DFT results

With r2SCAN+rVV10, we obtain for one HF molecule on suspended monolayer h-BN containing a four-atom pore of one N and its three neighbours, edged by 6 atoms each terminated with one H (in its physisorption well) a F-H bond length in the molecule of 0.971 Å, a largest displacement of an atom of the sheet of 0.30 Å and a net spin moment of 0.00 μB.